DFT results

r2SCAN+rVV10 on rev-vdW-DF2 geometries predicts that an ordered monolayer of the alcohol C4H10O (R-OH → RO* + ½ H2, R = butyl) on pristine Cu(111) (remark: not checked against measurements; a small difference, which magnifies errors) has a reaction energy per added molecule (on going from 3.64 to 4.55 per nm², negative if favourable) of -0.5 eV and a reaction energy per added molecule (on going from 4.55 to 5.21 per nm², negative if favourable) of -0.2 eV.
BEEF-vdW on rev-vdW-DF2 geometries predicts that an ordered monolayer of the phosphonic acid C6H6F9O3P (R-PO(OH)2 → RPO3H* + ½ H2, R = 1H,1H,2H,2H-perfluorohexyl) on bare W(110) (remark: not checked against measurements; a small difference, which magnifies errors) has a reaction energy per added molecule (on going from 2.36 to 2.83 per nm², negative if favourable) of -2.8 eV and a reaction energy per added molecule (on going from 2.83 to 3.54 per nm², negative if favourable) of -3.0 eV.